When an O atom (bonded to 3 Al at 1.80 to 1.84 Å; 3.0 Å from the defect's centre; 1.8 Å into the amorphous Al2O3 from the interface) at an As dangling bond (backed by one Al, one Ga and one In) with O in place of the As (charge 0; 0.7 Å into the In0.5Ga0.5As from the interface) in a stack of Al2O3 on As-terminated In0.5Ga0.5As(001) is calculated with HSE06 ΔSCF (remark: atoms' shifts narrowly missed their lab check; one small model of the interface; the alloy is an ordered stand-in), the O 1s core-level shift with respect to the mean binding energy in the interior of a-Al2O3 without the defect is -0.39 eV.

We ran HSE06-D3(BJ)//r2SCAN+rVV10 on the reaction La* + TaCl5(g) → [1 Ta in La's place, with 2 Cl adsorbed]* + LaCl3(g) at a top La atom (originally bonded to 6 O) on clean (0001) face of hexagonal-phase La2O3 (1.20 nm^2 surface supercell) (remark: not checked against measurements) and found that its reaction energy of the conversion is -3.49 eV.

We ran PBE0-D3(BJ)/SMD//B3LYP-D4 on the aqueous cleavage of the Ga-O bond of Ga(OH)2(H2O)-OSn(OH)3 (a cluster model of an oxide of In, Ga, Zn or Sn, such as IGZO or ITO) by acid hydrolysis with H3O⁺ (3 further explicit waters, etchant at 1 mol/L, hydrolysis) (remark: this method missed its lab check; includes the metal's uptake of water; the metal may hold too few waters; forms with a further bridge, which can be much lower, were left out) and found that its free energy of the activated complex relative to the isolated reactants, Ga-O rupture and H transfer, 25 °C is -12.8 kJ mol⁻¹ and its G(product complex) − G(separated reactants) at 25 °C is -54.1 kJ mol⁻¹.

When Pd on Si's site in 4H-SiC (P63mc) (4H polytype, charge 0, spin 1, on the hexagonal site of Si, about Cs symmetry, nucleus: C with 4 Si at 1.88 to 1.89 Å, 4.75 Å from the atom with the most spin, mean of 6 alike) is calculated with HSE (remark: the ground state is unsure), the principal ¹³C hyperfine coupling constant of smallest magnitude is 4.37 MHz, the intermediate-magnitude principal value of the ¹³C hyperfine tensor is 4.41 MHz, the ¹³C hyperfine tensor eigenvalue with the largest absolute value is 7.38 MHz and the core-polarization correction to the ¹³C Fermi-contact hyperfine coupling is -0.87 MHz.

When interfacial Cl at coincident Ru(0001)/w-AlN(000-1) (N-terminated) (Γ = 1/0.76 atoms/nm², 4:3 interface supercell, twisted by 30°, AlN lattice strained 0.5% and 0.5%) is calculated with RPBE (remark: the same calculation in r2SCAN missed its lab check; an idealized interface, with no sites tried inside the AlN; includes a transfer of charge that parted faces wouldn't have), the Rice-Wang change in cleavage work per impurity atom (negative when embrittling), impurity left on the AlN side of the cleaved interface is -3.05 eV.

When S bound to the Ni vacancy in dinickel silicide (Ni2Si) (Pnma) (energetically most favorable Ni site) is calculated with r²SCAN (remark: not checked against measurements; the small cell strains the interstitial, raising its energy; includes the vacancy's move to another kind of site), the log10 of the vacancy concentration per host atom required to trap 50% of the S at 100 °C is -33.0, the log10 of the vacancy concentration per host atom required to trap 50% of the S at 400 °C is -18.5 and the log10 of the vacancy concentration per host atom required to trap 50% of the S at 800 °C is -11.7.

We ran r2SCAN+rVV10 on the reaction O-H* + AlBr3 → O-AlBr2* + HBr (first ligand exchange) on SiO2(101) (α-cristobalite, 4.9 single silanols/nm²) (slab area 1.63 nm² per cell) and found that its final-state Al–O bond length (new bond) is 1.71 Å.

When gaseous GeOF2 (name: difluorooxogermanium) is calculated with binary-encounter-Bethe (BEB) theory on G0W0 levels//ωB97X-D3(BJ) (remark: not checked against measurements), the kiz (Maxwellian, Te = 2 eV) is 4.6e-17 m³/s, the kiz (Maxwellian, Te = 3 eV) is 5.5e-16 m³/s, the kiz (Maxwellian, Te = 5 eV) is 4.9e-15 m³/s and the kiz (Maxwellian, Te = 10 eV) is 3.3e-14 m³/s.

When a B atom (in BF2; bonded to 2 F, and to 2 O of the surface) of reacted BF3 (split into BF2 (on Hf and O) and F (on Hf)) on pristine (001) facet of m-HfO2 (surface coverage 0.95 nm⁻²) is calculated with r2SCAN ΔSCF on r2SCAN+rVV10 geometries (remark: its lab check passed, but had no case like this; the surface is metastable, as it has a lower form; other products may be lower), the B 1s binding energy (referenced to the vacuum level of the adsorbate-free surface, calibrated to one measured line) is 199.21 eV.

When a single quintuple layer of Al2Se2Te in the α-In2Se3 type with Se-Al-Se-Al-Te atomic sheets from the bottom (geometry optimized from a polar guess, CN 4 metal at the bottom and CN 6 metal at the top) is calculated with r²SCAN (remark: not checked against measurements), the valence band edge Ev relative to the vacuum above the top surface is -5.451 eV and the E_CBM w.r.t. the vacuum above the top surface is -4.740 eV.

When CH3CH2OH(ads) → CH3CHOH(ads) + H(ads) on MeCp-covered Ru(0001) (1.9 MeCp/nm²) (cell cross-section 1.59 nm^2) is calculated with r2SCAN+rVV10//rev-vdW-DF2 (remark: the same calculation in rev-vdW-DF2 missed its lab check on clean surfaces' barriers; the clean surface's cell may differ in width), the change in transition-state energy from the clean surface, with both energies relative to the gas is 0.42 eV.

We ran PBEsol ΔSCF on r2SCAN+rVV10 geometries on an F atom (in F3Ti; bonded to Ti; one of 3 alike) of the adsorbed product of the step N-H* + TiF4 → N-TiF3* + HF on TiN(111) with NH adsorbed at 100% of the lattice positions that the next N atoms would occupy (surface coverage 1.08 nm⁻²) (remark: not checked against measurements; an idealized termination; the product may have lower forms) and found that its ΔBE(F 1s) vs. F bonded to Ti in TiF4(g) (adsorbate-free surface work function Φ added) is -4.99 eV.

When AlHCp adsorbed on Al-terminated NiAl(100) is calculated with r2SCAN+rVV10//rev-vdW-DF2 (remark: the same calculation in rev-vdW-DF2 missed its lab check; an adsorbate's ring lies on the surface, and has nearly left its metal), the E_form (ref. Al(s), CH4(g), H2(g)) is 4.26 eV.

We ran LAK on r2SCAN geometries on a Ga atom (with a share of the trapped electrons; neighbours O at 1.91, 1.92 and 1.96 Å; nearest metal Ga at 2.48 Å; 1.51 Å from the defect) at an O vacancy (charge 0; the missing O was bonded to 3 Ga; nearest metals Ga at 1.5 Å, Ga at 1.5 Å, Ga at 3.4 Å, Ga at 3.7 Å and Ga at 3.7 Å) in amorphous In-Ga oxide (In:Ga = 1:5) (remark: such values missed their lab check; a learned potential made the glass; includes a lasting rearrangement of the glass) and found that its ⁷¹Ga quadrupolar coupling constant C_Q is -30.2 MHz and its electric-field-gradient (EFG) asymmetry η is 0.37.

We ran rev-vdW-DF2//r2SCAN+rVV10 on the reaction La* + 3 Cl* + en(g) → La vacancy + LaCl3(en)(g) (en = ethylenediamine) at a top La atom (originally bonded to 8 Cl) on LaCl3(10-10) (1.96 nm^2 surface supercell) (remark: not checked against measurements) and found that its overall reaction energy per atom removed is 2.51 eV.

When the reaction CH3OH* → CH3O* + H* on Al/Cu-terminated θ-CuAl2(101) is calculated with r2SCAN+rVV10//rev-vdW-DF2 (remark: not checked against measurements), the reaction energy with each species adsorbed separately is -0.96 eV.